Computed values

| Formula | Space group | Functional | Remark | BaO10–CaO10 mixing energy (P4/mmm endmembers as reference) [meV/atom] |
|---|---|---|---|---|
| BaCaO20 | I4/mmm, #139 | vdW-DF-cx | doubtful: it includes the strain energy of another functional's geometry | -9.092 |